Simulation summary

Formula, Case, Functional, Remark, Rise of the departing fragment at 344.33 fs [Å], Rise of the departing fragment at 425.33 fs [Å]
"F-modified a-HfO2 (O → 2 F, 7.5 per nm²), initially bare", "recoil ejection of HfF from the surface, HfF given 8.571 eV along the outward surface normal as one unit, bound by 6 Hf-F bonds, Hf 1.82 Å beneath the top atom, 1.19 nm² cell, T = 0 K, one MD run, leaving fragment counted as the kicked atoms and any ligands that stayed on them, without those that detached", r2SCAN molecular dynamics, "may be off, as the trajectory didn't conserve energy well; a learned potential made the glass", 3.50, 4.01